Calculated properties

[r2SCAN+rVV10] pristine RuAl(110), surface Ru atom (bonded to 6 Al and 4 Ru, and to C and Al of the adsorbate; 0.2 Å above the adsorbate-free surface's top heavy atom; one of 2 alike) beside intact adsorbed AlMe3, adsorbed at an areal density of 1.00/nm²: smallest bonded Ru–Al distance = 2.57 Å, longest Ru–Al bond = 2.70 Å, d_min(Ru–Ru) = 2.93 Å, longest Ru–Ru bond length = 3.11 Å, d(Ru–C_ads) = 2.33 Å, d(Ru–Al_ads) = 2.51 Å
[r2SCAN-D4//ωB97X-D3(BJ)] gas-phase Co(CO)(NO)(N₂) fragmentation yielding Co(CO)(NO) and N₂ (remark: not checked against measurements): bond dissociation energy at 0 K = 0.97 eV
[RPBE] chlorine solute at the Σ11[1-10](332) symmetrical tilt grain boundary in face-centered cubic copper, solute concentration at the boundary of 1 atom/1.20 nm² (remark: only its sign in r2SCAN was checked against measurements): change in Griffith work of interfacial separation per solute atom (Rice-Wang, negative if embrittling), solute kept at the site where cleavage finds it = -1.98 eV
[ωB97X-D3(BJ)] gaseous NHMe⁺, singlet, rearranged, cation of: methylaminyl radical: shortest d(C–H) = 1.087 Å, internuclear separation R(C–N) = 1.272 Å, shortest d(N–H) = 1.018 Å